Simulation summary

Calculations on a Ca-for-Ga substitution (Ca_{Ga}) in GaN (charge +1, spin 1, about Cs symmetry, nucleus: Ga with 4 N at 1.93 to 1.95 Å, 3.4 Å from the atom with the most spin, mean of 2 alike) with HSE06 (remark: the isotropic part lacks core polarization) yield a ⁶⁹Ga isotropic hyperfine coupling of -6.87 MHz and a ⁶⁹Ga anisotropic hyperfine parameter b (A∥ = a + 2b) of 0.28 MHz.